We ran evGW@r2SCAN on Sn2Be2SSe3 (P3m1) and found that its calculated E_gap is 0.81 eV.
When Mg3Nb2O8 (C2/m, no. 12) is calculated with r2SCAN, the calculated E_gap is 4.82 eV.
When LiSrCuClF5 (P1) is calculated with PBEsol+DMFT, the calculated E_gap is 3.51 eV.
We ran DD-RSH-CAM on RbBrF6 (R-3m, no. 166) and found that its calculated E_gap is 8.08 eV.